First-principles data

Compound  Symmetry  Functional  Result
FePtNi2  Pmmm  LDA  density of states within about 0.2 eV of the Fermi level 1.134 states/eV per atom; mean Fermi velocity 2.544 10⁵ m/s; spin polarisation near the Fermi level -48.27 %; largest spin moment on one atom 2.685 μB
KLaIrO4  I4mm  SevenNet-l3i5 (machine-learned potential)  volume 14 Å³/atom